Calculated properties

Compound; Symmetry; Method; a-axis lattice constant [Å]; Lattice constant b [Å]; c [Å]; Volumetric mass density [g/cm^3]; Average nearest-neighbor distance [Å]
Hf2NS; Pmm2; DFT-PBE; 3.129; 3.249; 5.811; 11.33; 2.411